compound & case & theory & remark & Sn 3d5/2 CLS relative to the substrate component [eV] & initial-state term of ΔE$_{B}$(Sn 3d5/2) relative to the substrate line [eV] & final-state component of the Sn 3d5/2 CLS (referenced to the substrate line) [eV] \\
\hline
hydroxylated rutile SnO2(110), with 4.7 terminal OH and 4.7 bridging OH per nm² & surface Sn atom (bonded to 5 O, and to O of the adsorbate; 2.0 Å below the adsorbate-free surface's top heavy atom) beside the adsorbed product of the step OH* + MeSO3H → O3SMe* + H2O, coverage 0.78 per nm² & r2SCAN ΔSCF on r2SCAN+rVV10 geometries & its lab check passed, but had no case like this; the product may have lower forms & 0.35 & 0.21 & 0.14 \\